Compound; Method; Remark; Density [g/cm³]; Young's modulus [GPa]; Mean coordination of the cations; Mean bond length [Å]; Formation energy [eV/atom]
Si0.64Al0.22B0.14O1.687N0.089 glass; r2SCAN+rVV10; a learned potential made the glass; 2.282; 69.6; 3.86; 1.631; -2.82